First-principles data

* Ca₃MgTe₄ in Cmmm, no. 65, (241) slab, CaMgTe₂ (out of Ca₃MgTe₄) termination above Ca₃MgTe₄, from the bulk band edges: r2SCAN+rVV10 E_vac − E_CBM 3.00 eV
* Ba₆PtRu₂O₁₂Cl₂ in P3̄m1, no. 164, (101̄0) slab, Ba₃OCl termination above O, from the bulk band edges: DFT (r2SCAN) E_vac − E_CBM 2.16 eV